When gaseous Sn(NHMe)(NEtMe) (name: (ethylmethylamido)(methylamido)tin) is calculated with ωB97X-D3(BJ), the ZPE is 4.480 eV.
We ran transition-state theory on optB88-vdW//r²SCAN+rVV10 on the reaction SiMe3(NMe2) → C5H14NSi* + H* (by C-H scission; SiMe3(NMe2) = (dimethylamino)trimethylsilane) on clean Cu(111) surface (at a gas pressure of 10 Pa, in a 0.88 nm² simulation cell) (remark: r2SCAN+rVV10 missed its lab check on sticking probabilities; assumes that the H is carried off) and found that its lg(r_net / s⁻¹) per site, competing pathways excluded, T = 150 °C is -1.3, its lg(r_net / s⁻¹) per site, competing pathways excluded, T = 250 °C is -1.2, its lg(r_net / s⁻¹) per site, competing pathways excluded, T = 350 °C is -1.1 and its lg(r_net / s⁻¹) per site, competing pathways excluded, T = 450 °C is -1.0.
When the SiI3N(C(CH3)(NCH(CH3)2))(CH(CH3)2) surface species on (100)-oriented, Co/Si-terminated CoSi is calculated with optB88-vdW//rev-vdW-DF2 (remark: the same calculation in rev-vdW-DF2 missed its lab check on binding energies; an adsorbate has partly split; a lower, chelated state may have been missed), the harmonic-oscillator adsorption free energy at 10 Pa, 200 °C is -1.16 eV, the harmonic-oscillator adsorption free energy at 10 Pa, 300 °C is -0.85 eV and the harmonic-oscillator adsorption free energy at 10 Pa, 400 °C is -0.55 eV.
When a Zn atom (bonded to 4 O at 1.91 to 2.05 Å) in amorphous InGaZnO4 with a low mass density of 5.53 g cm⁻³ (undefected host, quenched structure no. 7) is calculated with LAK on r²SCAN geometries (remark: such values missed their lab check; a learned potential made the glass), the ⁶⁷Zn NQCC (C_Q) is 22.3 MHz.
We ran r²SCAN + defect scattering theory on indium at an interstitial site in CoSi2 (cobalt silicide) in Fm-3m (remark: not checked against measurements; may not be converged with the cell's size) and found that its residual resistivity per atomic percent in the dilute limit is 8.57 μΩ cm per at.%.
When a freestanding [100]-oriented nanowire, 0.44 nm in diameter, of W in Im-3m (3 atoms/cell) is calculated with r2SCAN (remark: magnetic here, unlike the bulk, perhaps spuriously), the average bond length change upon relaxation from the ideal cut is -8.0 % and the maximum wire width measured from nucleus to nucleus is 2.4 Å.
When nitrogen substituting for oxygen in alpha-Al2O3 (charge +2, spin 1/2, about C1 symmetry, nucleus: Al with 6 O at 1.84 to 2.04 Å, 2.88 Å from the atom with the most spin) is calculated with r²SCAN on HSE06 geometries (remark: the isotropic part lacks core polarization), the isotropic ²⁷Al HFCC is 14.3 MHz and the ²⁷Al anisotropic hyperfine constant b (A∥ = a + 2b) is 2.07 MHz.
We ran HSE06 on r²SCAN+rVV10 geometries on Nd-substituted, oxygen-deficient TiO2 (α-PbO2 type, 2 Ti replaced and 1 O removed per 16 f.u.) (relaxed to zero stress, lowest-energy configuration sampled) (remark: the same calculation in r2SCAN+rVV10 missed its lab check; the rutile cell is partly reconstructed; the rutile cell can't hold a distortion that may lower it; the α-PbO2-type cell is partly reconstructed; these methods wrongly put other TiO2 phases below rutile; the α-PbO2-type cell's phonons weren't tested) and found that its energy difference ΔE relative to the rutile structure is -78.2 meV per formula unit.
When the aqueous cleavage of the Sc-O bond of ScF2(H2O)-OSc(OH)2(H2O) (a cluster model of Sc2O3) by OH⁻ (3 further explicit waters, etchant at 1 mol/L, hydrolysis) is calculated with ωB97M-V/SMD//B3LYP-D4 (remark: this method missed its lab check; includes the metal's uptake of water; the metal may hold too few waters; forms with a further bridge, which can be much lower, were left out), the complexation free energy at 25 °C (reactant complex minus separated reactants) is -110.2 kJ/mol, the Gibbs free energy of activation for Sc–O bond cleavage at 25 °C relative to the separated reactants is -55.1 kJ/mol and the Gibbs energy ΔG of the post-reactive complex relative to the reactants at infinite separation (25 °C) is -64.4 kJ/mol.
We ran optB88-vdW//r²SCAN+rVV10 on HfCl4 adsorbed on a full inhibitor layer of butanethiol (bound by BuSH + OH* → C4H9S* + H2O; 5.7 per nm²) on wurtzite-structure (B4) CoO(0001) with 5.7 bridging OH per nm², standing in for the native oxide of cobalt (supercell area of 1.40 nm²) (remark: not checked against measurements; this method nearly closes the oxide's gap) and found that its molecular adsorption energy (negative if bound) is -0.43 eV.
When Au on Ga's site in beta-Ga2O3 in C2/m (on the 4i site with 6 O neighbours at a mean 2.00 Å) is calculated with DD-RSH-CAM, the d_NN(Au–O) at q = +2 is 1.95 Å, the gold displacement from the lattice site in the +2 charge state is 0.07 Å, the d_NN(Au–O) at q = +1 is 1.97 Å, the gold displacement from the lattice site in the +1 charge state is 0.06 Å, the d_NN(Au–O) at q = 0 is 1.97 Å and the gold displacement from the lattice site in the 0 charge state is 0.06 Å.
We ran ωB97M-V/C-PCM//B3LYP-D4 on the aqueous cleavage of the Si-N bond of Si(OH)3-NHSi(CH3)3 (a cluster model of SiCN) by F⁻ (3 further explicit waters, etchant at 1 mol/L, associative path) (remark: this method missed its lab check) and found that its complexation free energy at 25 °C (reactant complex minus separated reactants) is 14.3 kJ/mol, its Gibbs energy change from the separated reactants to the first intermediate (adduct) at 25 °C is 37.8 kJ/mol, its ΔG of TS2 vs. separated reactants (H transfer, 25 °C) is 67.1 kJ/mol, its relative free energy at 25 °C of the adduct formed as the second intermediate, with the sum of the isolated reactants set to zero is 57.5 kJ/mol, its Gibbs free energy of TS3 (H transfer) relative to the separated reactants at 25 °C is 59.9 kJ/mol and its Gibbs free energy of the third intermediate (adduct) relative to the separated reactants at 25 °C is 47.6 kJ/mol.
When CHOH(ads) → CH(ads) + OH(ads) on δ-Ni2Si(100) with Ni termination, axes b < a < c is calculated with harmonic transition-state theory on r²SCAN+rVV10//rev-vdW-DF2 (remark: the same calculation in rev-vdW-DF2 missed its lab check on barriers), the decadic logarithm of the forward rate coefficient in s⁻¹ at 200 °C is 4.6, the decadic logarithm of the forward rate coefficient in s⁻¹ at 300 °C is 6.1, the decadic logarithm of the forward rate coefficient in s⁻¹ at 400 °C is 7.1 and the log10(k_rev/s⁻¹) at 300 °C, per site at unit coverages is -2.0.
We ran r²SCAN ΔSCF on r²SCAN+rVV10 geometries on a Cl atom (in Cl5W; bonded to W, and to Ir of the surface; one of 4 alike) of reacted WCl6 (split into Cl5W (on Ir) and Cl (on Ir)) on clean Ir(111) surface (0.98 nm⁻² coverage) (remark: not checked against measurements; other products may be lower) and found that its Cl 2p3/2 XPS chemical shift referenced to Cl bonded to W in the free WCl6 molecule after addition of the adsorbate-free surface's work function is -1.91 eV, its Cl 2p3/2 binding-energy shift excluding final-state relaxation, relative to Cl bound to W in gaseous WCl6 and aligned to the vacuum level by adding the adsorbate-free work function is 0.42 eV and its final-state component ΔE_final of the Cl 2p3/2 shift from Cl bonded to W in WCl6 gas, after addition of the work function of the surface without adsorbate is -2.33 eV.
We ran rev-vdW-DF2 on Mo(110) with adsorbed C2H4 and found that its shortest C-Mo distance (adsorbate C, surface Mo) is 2.19 Å, its shortest H-Mo distance (adsorbate H, surface Mo) is 2.04 Å, its length of the longest C-H bond within the adsorbed species is 1.15 Å and its length of the C–C bond in the adsorbed state is 1.51 Å.
We ran binary-encounter-Bethe (BEB) theory on Hartree-Fock orbitals with an ωB97M-V threshold on gaseous TiCp2Cl (name: chlorobis(cyclopentadienyl)titanium) (remark: not checked against measurements; Hartree-Fock's electronic state may differ from DFT's) and found that its peak electron-impact total ionization cross section (TICS) is 28.0 Å² and its electron kinetic energy at the ionisation cross-section peak (E_peak) is 73 eV.